Simulation summary

Compound	Space group	Case	Functional	Remark	Formation energy [eV per atom]	expt.
KLaHf2O6	#123	-	LDA	-	-3.7	-
SrAu5	#191	-	r2SCAN	doubtful: it includes the strain energy of another functional's geometry	-0.5	-
Ge3Pb2C3	#156	-	PET-OMat-S (machine-learned potential)	-	0.9	-
ordered Zr0.5Ti0.5Si2	#38	-	LDA	doubtful: it includes the strain energy of another functional's geometry	-0.7	-
In4Ga2P3As3	Cm	-	optB86b-vdW	doubtful: it includes the strain energy of another functional's geometry	-0.2	-
PbGeSiO6	P2	-	r2SCAN	-	-1.7	-
In3NP2	#156	-	PBE	doubtful: it includes the strain energy of another functional's geometry	0.0	-
Mn3Co3Al2N2	#47	-	MACE-MPA-0 (machine-learned potential)	-	-0.4	-
ordered In0.25Ga0.25Al0.5Sb	#8	-	SCAN	-	-0.2	-
In2GaBP4	#6	-	PBEsol	-	-0.1	-
ordered CdS0.25Te0.75	#6	-	revTPSS	doubtful: it includes the strain energy of another functional's geometry	-0.3	-
Cd3Zn3S5Se	#156	-	PBEsol	-	-0.7	-
ordered GaTe0.5Se0.5	#160	-	PBE+D3(BJ)	-	-0.4	-
ScCl3	-	2D slab	SevenNet-0 (machine-learned potential)	-	-2.2	-
TiWO5	#31	-	LAK	doubtful: it includes the strain energy of another functional's geometry	-2.7	-
Fe3N4	#227	-	PBEsol	-	0.0	-
Ta2O5	I4/mmm	-	PBE	doubtful: it includes the strain energy of another functional's geometry	-2.7	Ta2O5 (phase not stated): formation enthalpy = -489 kcal/mol (298 K)
Fe3TlTe3	#176	-	SevenNet-l3i5 (machine-learned potential)	-	-0.2	-
H2HgSiO4	Pm	-	PBEsol	-	-1.4	-
SrMnSn2	#139	-	LDA	not the ground state; doubtful	-0.1	-
LaTaO4	#115	-	PW91	-	-3.0	-
ZnN2H4Te	#4	-	PET-OMAD-S (machine-learned potential)	-	-0.3	-
Bi6SSe4Te4	-	2D slab	PBEsol	-	-0.3	-
Ti4Mo2CN	#164	-	PET-MAD-S 1.6 (machine-learned potential)	-	-0.7	-
cubic ZrO2	Fm-3m	-	LDA	-	-3.9	ZrO2 (phase not stated): formation enthalpy = -1097 kJ/mol (298 K)
TiReS2Se2	P3m1	-	PBEsol	doubtful: it includes the strain energy of another functional's geometry	-0.7	-
beta-CuGaO2	-	-	PBE+D3(BJ)	-	-1.2	-
ScLaInAlO6	R3	-	LDA	-	-3.3	-
ordered Mg0.2Cd0.2Zn0.6Te	#160	-	PBE+D4	-	-0.5	-
CdZn3O4	R3m	-	MACE-MPA-0 (machine-learned potential)	-	-1.4	-
Hf3TaC4	P4/mmm	-	PET-MAD-S 1.6 (machine-learned potential)	-	-1.0	-
CuZnSn2O6	#146	-	vdW-DF-cx	doubtful: it includes the strain energy of another functional's geometry	-1.4	-